First-principles data

m-HfO2, Tc on the Hf site, charge 0, spin 3/2, about C1 symmetry, nucleus: Hf with 7 O at 2.04 to 2.22 Å, 3.17 Å from the atom with the most spin | r2SCAN on HSE06 geometries (remark: hardly checked against measurements for such a metal; the isotropic part lacks core polarization) | isotropic component of the ¹⁷⁷Hf hyperfine tensor 10.1 MHz | ¹⁷⁷Hf anisotropic hyperfine parameter b (A∥ = a + 2b) 0.45 MHz